Calculations on Cu2V3W(PO4)6 in P1 with r2SCAN+U yield an electrons per atom (filled shells, P 3p) of 1.0, a band centre from the Fermi level (filled shells, P 3p) of -7.18 eV, an electrons per atom (filled shells, O 2p) of 5.0 and a band centre from the Fermi level (filled shells, O 2p) of -5.03 eV.
With r²SCAN, we obtain for Al3 Ca1 Ga1 Ir1 in Pmma an electrons per atom (filled shells, Ir 5d) of 8.2, a band centre from the Fermi level (filled shells, Ir 5d) of -3.40 eV, an electrons per atom (filled shells, Ga 4s) of 1.1, a band centre from the Fermi level (filled shells, Ga 4s) of -6.39 eV, an electrons per atom (filled shells, Ga 4p) of 2.4 and a band centre from the Fermi level (filled shells, Ga 4p) of -3.33 eV.
With r²SCAN, we obtain for LaPdIn4 in Cmcm an electrons per atom (filled shells, In 5s) of 1.1, a band centre from the Fermi level (filled shells, In 5s) of -5.62 eV, an electrons per atom (filled shells, In 5p) of 2.0 and a band centre from the Fermi level (filled shells, In 5p) of -3.02 eV.
With r²SCAN, we obtain for dicopper oxide in Fd-3m an electrons per atom (filled shells, Cu 3d) of 9.6, a band centre from the valence band top (filled shells, Cu 3d) of -1.72 eV, an electrons per atom (filled shells, O 2p) of 5.2 and a band centre from the valence band top (filled shells, O 2p) of -6.17 eV.
With r²SCAN, we obtain for Cs1 Ga1 O8 Se2 in C2/m an electrons per atom (filled shells, Cs 5p) of 6.0, a band centre from the valence band top (filled shells, Cs 5p) of -5.20 eV, an electrons per atom (filled shells, Ga 4s) of 0.5, a band centre from the valence band top (filled shells, Ga 4s) of -7.23 eV, an electrons per atom (filled shells, Ga 4p) of 0.8 and a band centre from the valence band top (filled shells, Ga 4p) of -5.28 eV.
Calculations on Ca2 N6 Si2 Sr3 in C2/c with r²SCAN yield an electrons per atom (filled shells, Si 3p) of 1.1, a band centre from the valence band top (filled shells, Si 3p) of -3.74 eV, an electrons per atom (filled shells, N 2p) of 4.7 and a band centre from the valence band top (filled shells, N 2p) of -2.05 eV.
Calculations on La1 Ni2 Sb2 in C2/m with r²SCAN yield an electrons per atom (filled shells, La 5d) of 2.3, a band centre from the Fermi level (filled shells, La 5d) of -2.64 eV, an electrons per atom (filled shells, La 4f) of 0.2, a band centre from the Fermi level (filled shells, La 4f) of -1.75 eV, an electrons per atom (filled shells, Ni 3d) of 9.0 and a band centre from the Fermi level (filled shells, Ni 3d) of -1.88 eV.
Calculations on Al3 Ga8 Mg3 in Immm with r²SCAN yield an electrons per atom (filled shells, Ga 4s) of 1.2, a band centre from the Fermi level (filled shells, Ga 4s) of -6.37 eV, an electrons per atom (filled shells, Ga 4p) of 2.3, a band centre from the Fermi level (filled shells, Ga 4p) of -3.87 eV, an electrons per atom (filled shells, Al 3p) of 2.2 and a band centre from the Fermi level (filled shells, Al 3p) of -4.53 eV.
With r2SCAN+rVV10, we obtain for La4 S1 Sn1 Te2 in Imma an electrons per atom (filled shells, Sn 5p) of 3.0, a band centre from the Fermi level (filled shells, Sn 5p) of -1.45 eV, an electrons per atom (filled shells, Te 5s) of 1.6, a band centre from the Fermi level (filled shells, Te 5s) of -11.95 eV, an electrons per atom (filled shells, Te 5p) of 4.4 and a band centre from the Fermi level (filled shells, Te 5p) of -3.69 eV.
With r²SCAN, we obtain for Mg2 Mn1 Se4 Sr1 in Cmcm an electrons per atom (filled shells, Mn 3d) of 5.4, a band centre from the valence band top (filled shells, Mn 3d) of -2.63 eV, an electrons per atom (filled shells, Se 4p) of 5.3 and a band centre from the valence band top (filled shells, Se 4p) of -2.25 eV.
With r²SCAN, we obtain for Ge2 Nb8 Pd1 Sb4 in I-42m an electrons per atom (filled shells, Nb 4d) of 4.4, a band centre from the Fermi level (filled shells, Nb 4d) of -2.56 eV, an electrons per atom (filled shells, Pd 4d) of 9.4, a band centre from the Fermi level (filled shells, Pd 4d) of -3.65 eV, an electrons per atom (filled shells, Ge 4s) of 1.2 and a band centre from the Fermi level (filled shells, Ge 4s) of -10.23 eV.
Calculations on Al1 Mn1 Pt1 Ru1 in F-43m with r²SCAN yield an electrons per atom (filled shells, Mn 3d) of 5.5, a band centre from the Fermi level (filled shells, Mn 3d) of -2.91 eV, an electrons per atom (filled shells, Ru 4d) of 7.6, a band centre from the Fermi level (filled shells, Ru 4d) of -2.37 eV, an electrons per atom (filled shells, Pt 5d) of 9.0 and a band centre from the Fermi level (filled shells, Pt 5d) of -4.31 eV.
With r²SCAN, we obtain for Y2CuSi in Amm2 an electrons per atom (filled shells, Y 4d) of 2.0, a band centre from the Fermi level (filled shells, Y 4d) of -1.83 eV, an electrons per atom (filled shells, Cu 3d) of 9.7, a band centre from the Fermi level (filled shells, Cu 3d) of -3.30 eV, an electrons per atom (filled shells, Si 3p) of 3.4 and a band centre from the Fermi level (filled shells, Si 3p) of -2.22 eV.
Calculations on Fe1 Se4 V2 in C2/m with r²SCAN yield an electrons per atom (filled shells, Fe 3d) of 6.3, a band centre from the Fermi level (filled shells, Fe 3d) of -4.22 eV, an electrons per atom (filled shells, V 3d) of 3.8, a band centre from the Fermi level (filled shells, V 3d) of -1.96 eV, an electrons per atom (filled shells, Se 4p) of 4.7 and a band centre from the Fermi level (filled shells, Se 4p) of -3.61 eV.
Calculations on F10 Tl4 Zn3 in I4/mmm with r²SCAN yield an electrons per atom (filled shells, F 2p) of 5.7 and a band centre from the valence band top (filled shells, F 2p) of -3.05 eV.
With r2SCAN+rVV10, we obtain for C11H14ClN3O2S in P-1 an electrons per atom (filled shells, N 2p) of 3.7, a band centre from the valence band top (filled shells, N 2p) of -5.19 eV, an electrons per atom (filled shells, S 3p) of 3.8, a band centre from the valence band top (filled shells, S 3p) of -3.48 eV, an electrons per atom (filled shells, Cl 3p) of 5.1 and a band centre from the valence band top (filled shells, Cl 3p) of -3.38 eV.